Task: estimate the DFT (r2SCAN) result for EuBN (Cmcm, #63).
Answer: V/N 13.2 Å³ per atom

Q: What does DFT (r2SCAN) give for L12 ZrAl3 (Pm-3m, #221)?
A: The mean formation energy of a set of vacancies is 0.68 eV.

Task: estimate the DFT (r2SCAN) result for Ac7Rh5 (Cmcm).
Answer: V/N 30.3 Å³ per atom

Task: estimate the DFT (r2SCAN) result for the LaPt2Si2(101) surface (P4/nmm, #129).
Answer: specific surface energy 1.40 J/m²

Task: estimate the hybrid DFT (HSE06) result for gasparite-(La) (LaAsO4).
Answer: calculated direct gap Eg^dir 6.47 eV

Q: What does r²SCANh give for a neutral V_Te center in MgCd2Te3 (Cc, #9)?
A: The total magnetic moment difference (cell with one vacancy minus perfect cell) is 0.00 Bohr magnetons.

Task: estimate the DFT (r2SCAN) result for the TiPd5Si(001) surface (P4/mmm, #123).
Answer: electron work function 5.15 eV

Task: estimate the r²SCAN+rVV10 result for the Ti2V2C3(201) surface (C2/m, #12).
Answer: electron work function 3.77 eV

Q: What does r²SCANh give for NaCu11(PO4)4 (Cm, #8)?
A: The calculated E_gap is 1.77 eV.

Q: What does DFT (r2SCAN) give for Ti3GaC2 (P63/mmc)?
A: The theoretical density is 5.26 g/cm³, the decomposition energy (negative if stable) is -9 meV per atom, the cohesive energy of the solid is 6.27 eV atom⁻¹ and the density of states at the Fermi energy is 0.28 per eV per atom.

Q: What does DFT (r2SCAN) give for Hf5Si3N (P63/mcm)?
A: The surface energy of the easiest face's energetically favored termination at the upper limit of the N chemical potential is 1.97 J/m² and the work function of the most stable termination of the lowest-energy surface in the N-rich limit is 3.84 eV.

Task: estimate the DFT (r2SCAN) result for CsErMgTe3 (Cmcm, #63).
Answer: compression modulus 20 GPa

Q: What does DFT (r2SCAN) give for the Ti3MoB4(012) surface (Pm, #6) (remark: on the TiMoB2 side of (012), next to B, Mo and Ti)?
A: The r²SCAN co-adsorption energy of adjacent H2 fragments is -1.39 eV.

Q: What does DFT (r2SCAN) give for SrAl4 (I4/mmm, #139)?
A: The net spin moment is 0.00 μB/atom.

Task: estimate the DFT (r2SCAN) result for the NaCaLuF6(110) surface (Imm2, #44).
Answer: ionization potential 8.30 eV

Q: What does DFT (r2SCAN) give for a dilute Ge solute in Nb2C (P-3m1)?
A: The heat of solution of germanium on the carbon sublattice is 2.29 eV, the solution energy of Ge on the C site at saturation is 3.82 eV, the change in supercell volume on replacing one carbon atom with germanium is 12.0 Å^3 and the Ge–vacancy binding energy for Ge on the C site is 0.30 eV.

Q: What does DFT (r2SCAN) give for Li3Al2 (R-3m, #166)?
A: The V/N is 16.2 Å³ per atom.

Task: estimate the RPBE result for the MnNi2(001) surface (I41/amd, #141) (slab: large).
Answer: N adsorption energy (RPBE) -0.82 eV

Q: What does DD-r²SCANH with spin-orbit coupling give for Li2CdGeO4 (Pmn21)?
A: The calculated E_gap is 5.71 eV.

Task: estimate the DFT (r2SCAN) result for HfZr4C4 (P-1, #2).
Answer: theoretical density 7.55 g/cm³, decomposition energy (negative if stable) 1 meV per atom, cohesive energy of the solid 7.60 eV atom⁻¹ and density of states at the Fermi energy 0.25 per eV per atom

Q: What does DFT (r2SCAN) give for the ReSi(101) surface (P4/nmm, #129)?
A: The specific surface energy is 2.32 J/m².

Q: What does DFT (r2SCAN) give for the Fe5Ni6Ga(011) surface (Immm, #71)?
A: The specific surface energy is 2.32 J/m².

Task: estimate the the study of a defect (r²SCAN+rVV10, against HSE06's band edges, with one trapped carrier's self-interaction removed) result for a Na_Cd center in MgCd2ZnSe4 (I-4, #82).
Answer: E_f(defect) at EF = (EV + EC)/2 for the most favorable chemical potentials 0.57 eV and defect formation energy at mid-gap on the lowest-energy site under the most favorable growth conditions 0.57 eV

Task: estimate the DFT (r2SCAN) result for the Sc3In5(221) surface (Cmmm, #65).
Answer: specific surface energy 0.89 J/m²

Q: What does hybrid DFT (HSE06) give for chalcopyrite AgAlS2 (I-42d, #122)?
A: The minimum swap energy ΔE_swap over pairs of unlike atoms is 2.19 eV.

Q: What does DFT (r2SCAN) give for BaMgF4 (Cmcm)?
A: The net spin moment is 0.00 μB/atom.

Q: What does r²SCAN+rVV10 give for the MgAs4(101) surface (P41212, #92)?
A: The specific surface energy is 0.85 J/m².

Q: What does r²SCAN+rVV10 give for Pb15RhTe24 (P1)?
A: The formation energy is -0.29 eV atom⁻¹.

Task: estimate the hybrid DFT (HSE06) result for Tl2GeS3 (P-1, #2).
Answer: calculated direct gap Eg^dir 2.88 eV, calculated band gap including spin-orbit coupling 2.53 eV, theoretical density 5.44 g/cm³ and decomposition energy (negative if stable) -6 meV per atom
As measured, it has a band gap of 2.3 eV and a density of 5.66 g/cm³ (triclinic, directly measured density).

Q: What does r²SCAN+rVV10 give for Cs13Nb2In6As10 (P-1)?
A: The elongation of the equilibrium crystal shape is 1.35, the equilibrium crystal shape (ECS) flatness is 1.172, the fractional area of the dominant set of symmetry-equivalent faces on the Wulff polyhedron is 22 %, the ⟨γ⟩_Wulff is 0.26 J/m², the nanoparticle formation energy (size 5 nm) is -0.551 eV atom⁻¹ and the sphericity of the Wulff shape is 0.88.

Task: estimate the DFT (r2SCAN) result for BaCrReO6 (P312, #149).
Answer: modulus of elasticity in shear 38 GPa and E 102 GPa

Task: estimate the DFT (r2SCAN) result for LiLaN (P4/nmm, #129).
Answer: net spin moment 0.00 μB/atom